{"compound": "VMoF6 (10-10)", "space_group": "R-3", "system": "7.4 Å film", "method": "r2SCAN meta-GGA", "net magnetization [Bohr magnetons per atom]": 0.6}
{"compound": "Ca3FeN3", "space_group": "Cmcm", "system": "(001) surface, 5.0 Å film", "method": "r2SCAN meta-GGA", "net magnetization [Bohr magnetons per atom]": 0.4}
{"compound": "Fe6SiGe2", "space_group": "P-62m", "method": "PBEsol+SOC", "net magnetization [Bohr magnetons per atom]": 1.3}
{"compound": "LiTbSe2 (11-20)", "space_group": "R-3m", "system": "6.0 Å film", "method": "DFT (PBEsol)", "net magnetization [Bohr magnetons per atom]": 1.5}
{"compound": "LaCrOSe2", "space_group": "C2/m", "method": "HSE06 hybrid DFT", "net magnetization [Bohr magnetons per atom]": 0.6}
{"compound": "Hf2Fe3Sn (10-10)", "space_group": "P6_3/mmc", "system": "8.8 Å film", "method": "MS-B86bl", "net magnetization [Bohr magnetons per atom]": 0.8}
{"compound": "MnFe2PdNi2", "system": "(110) film, about 7 Å thick (on the ordered crystal's own axes), with Pt for the outermost Mn", "method": "HSE06 hybrid DFT", "net magnetization [Bohr magnetons per atom]": 1.8}
{"compound": "ZrNb2MoS8", "space_group": "Pmm2", "method": "r2SCAN+D3(BJ)", "remark": "doubtful: two programs disagree under rVV10", "net magnetization [Bohr magnetons per atom]": 0.1}
{"compound": "ordered Fe2Ga0.5Al2.5 (1 1 0)", "space_group": "P4/mmm", "system": "8.2 Å film", "method": "r2SCAN meta-GGA", "net magnetization [Bohr magnetons per atom]": 0.7}
{"compound": "Ti5Ga3", "space_group": "I4/mcm", "system": "(101) surface, 6.6 Å film", "method": "r2SCAN meta-GGA", "net magnetization [Bohr magnetons per atom]": 0.5}
{"compound": "Hf2MnB2", "space_group": "P4/mbm", "system": "(101) surface, 7.3 Å film", "method": "HSE06 hybrid DFT", "net magnetization [Bohr magnetons per atom]": 0.4}
{"compound": "Ti2Cu3Si (10-10)", "space_group": "P6_3/mmc", "system": "8.4 Å film", "method": "DFT (PBEsol)", "net magnetization [Bohr magnetons per atom]": 0.4}